DFT results

Calculations on a neutral missing arsenic atom (site 3 of 3) in InGa4As5 (I-4m2, no. 119) (30-atom simulation cell, with respect to the elemental phases) with PET-OMAD-S (machine-learned potential) yield a defect formation energy of 2.8 eV.
With DFT (r2SCAN), we obtain for a neutral missing hydrogen atom in rubidium hydride (Pm-3m, no. 221) (32-atom host supercell, Rb-rich regime) a defect formation energy of 0.7 eV.
With v2-sregTM, we obtain for HfPdNiAl (P-6m2, no. 187) a DOS near E_F (about ±0.2 eV) of 0.593 states/eV per atom.
With DFT (r2SCAN), we obtain for SnZnGe2O6 (C2/c, no. 15) a heat of formation of -1.6 eV/atom.